DFT results

GdYGaAlO6 (1-12) surface (P-1, triclinic), against: GaN; r2SCAN; semilocal IP: 7.23 eV; semilocal EA: 2.09 eV